First-principles data

intermediate of the gas-phase reaction Ru(C2H5)Cp(CO)2 + Si(OH)(OSiH3)3 → Ru(C2H5)(OH)(CO)2 + Si(OSiH3)3(cyclo[CHCHCHCHCH]), singlet, with both the old and the new bonds; second reactant: a molecular model of a lone silanol; surface modeled: silica; ωB97X-D3(BJ); Ru-C bond length (bond that breaks during the reaction) 2.59 Å; MBO of the Ru–C bond that breaks in the reaction 0.51; Si-O bond length (bond that breaks during the reaction) 1.74 Å; MBO of the Si–O bond that breaks in the reaction 0.95; Ru–O separation for the bond created by the reaction 2.15 Å; Mayer bond order of the Ru–O bond formed in the reaction 0.28
gas-phase protolysis Ru(CH2CHCH2)2(cod) + HI → Ru(CH2CHCH2)(cod)I + CH3CHCH2, cod: 1,5-cyclooctadiene; ωB97X-D3(BJ); R_Ru–C (reacting bond in reactant 1) 2.17 Å; Mayer bond order of the reacting Ru-C bond in the first reactant 1.85; Hirshfeld partial charge on the Ru atom of the first reactant 0.40 e; reacting H-I bond distance in reactant 2 1.61 Å; Mayer bond order (MBO) of the reactive H–I bond in the second reactant 0.99
transition state of the gas-phase reaction Ru(C2H5)Cp(CO)2 + HOSiH2OSiH2OH → Ru(OSiH2OSiH2OH)Cp(CO)2 + C2H6, singlet path, step 1 of 2; path: proton relay through the neighboring OH; second reactant: a molecular model of a pair of neighbouring silanols; surface modeled: silica; ωB97X-D3(BJ); Ru-C bond length (bond that breaks during the reaction) 2.36 Å; MBO of the Ru–C bond that breaks in the reaction 0.53; H-O distance (shorter bond that the reaction breaks) 1.00 Å; H-O Mayer bond order (shorter bond that the reaction breaks) 0.86; H-O distance (longer bond that the reaction breaks) 1.50 Å; H-O Mayer bond order (longer bond that the reaction breaks) 0.21